At the r²SCAN level, Rh<sub>3</sub>Tl<sub>2</sub>S<sub>2</sub> (space group R-3m, No. 166) shows a ΔH<sub>f</sub> of -0.41 eV atom⁻¹.

According to vdW-DF-cx, K<sub>3</sub>OBr (space group C2/m, No. 12) has a computed band-gap energy of 0.87 eV.

At the HSE level, TlIF<sub>4</sub> (space group I4/mcm, No. 140) shows a ΔH<sub>f</sub> of -1.56 eV atom⁻¹.

At the r²SCAN level, LiPdCu<sub>2</sub> (space group P4/mmm, No. 123) shows a r2SCAN resistivity of a square wire of width 8 nm at 300 K of 13.3 μΩ-cm.

At the r2SCAN+rVV10 level, Pb<sub>2</sub>(CN<sub>2</sub>)S (space group R-3m, No. 166) shows a computed band-gap energy of 1.08 eV.

According to r2SCAN, harmonic, half-Heusler TaFeSb (space group F-43m) (element: Sb) has a lowest optical phonon frequency ω<sub>opt</sub>(Γ) in r2SCAN (< 0 if imaginary) of 182 1/cm, a maximum Γ-point phonon frequency ω<sub>max</sub> (r²SCAN, no non-analytic term correction) of 276 1/cm, a lowest r2SCAN phonon frequency at zone-boundary points q = G/2 (negative if imaginary) of 101 1/cm, a largest imaginary phonon frequency (r2SCAN, given as negative, 0 if none) of 0 1/cm, a r²SCAN maximum phonon frequency ω<sub>max</sub> of 360 1/cm and a r²SCAN mean phonon frequency of 195 1/cm.

According to r2SCAN+rVV10, Cs<sub>2</sub>CdTe<sub>2</sub> (space group Pbam, No. 55) has a ΔH<sub>f</sub> of -0.94 eV atom⁻¹.

At the r²SCAN level, CaPbHgO4 (space group P2/m) shows a total (electronic + ionic) dielectric constant of 18.8.

According to r2SCAN+rVV10, Ca5Pb3 (space group P63/mcm) has an average volume per atom of 32.6 Å3/atom.

According to r²SCAN, BaMg2Sn2 (space group P4/nmm) has a ΔH<sub>f</sub> of -0.57 eV atom⁻¹.

At the HSE06+D3 level, Sb<sub>2</sub>S<sub>2</sub>BrCl (space group Pmn2<sub>1</sub>, No. 31) shows a ΔH<sub>f</sub> of -0.55 eV atom⁻¹.

According to r²SCAN, HfCu (space group P4/nmm) has a phonon-limited resistivity at 300 K along the most conductive direction (r2SCAN) of 14.77 μΩ-cm, a ρ<sub>max</sub>/ρ<sub>min</sub> over crystal directions in r2SCAN of 1.85, a phonon-limited resistivity at 77 K from the Ziman formula (r2SCAN) of 3.18 μΩ-cm, a r2SCAN phonon-limited TCR at 300 K of 0.352 % per K, a r2SCAN Drude scattering time τ at 300 K of 11.7 fs and a r2SCAN plasma frequency of 4.89 eV.

At the r2SCAN+rVV10 level, CaC<sub>2</sub> (space group Immm, No. 71) shows a total magnetic moment per atom of 0.00 μB per atom.

At the r²SCAN level, K<sub>3</sub>Sc(BO<sub>3</sub>)<sub>2</sub> (space group P-3m1, No. 164) shows an average volume per atom of 13.9 Å3/atom.

At the HSE level, InGa4AsP4 (space group Imm2) shows a computed minimum direct energy gap of 1.74 eV and a crystal density of 4.50 g/cm³.

According to r²SCAN, Y<sub>2</sub>Ru<sub>2</sub>Ge (space group Immm, No. 71) has a ΔH<sub>f</sub> of -0.52 eV atom⁻¹.